Computed values

Crystal & Symmetry & Case & Method & Result & experiment \\
\hline
Ta2NbW2C5 & C2/m, No. 12 & -0.75% axial strain in the [001] direction & r2SCAN & longest distance from W to its first shell of neighbours 2.322 Å; mean transverse strain 0.224 % & - \\
t-tellurium & - & biaxial ε_∥ = +2%, (0001) plane & WC & hole mass (harmonic mean over directions) 0.164 m_e & unstrained Te (P3121): hole mass 0.19 m_e \\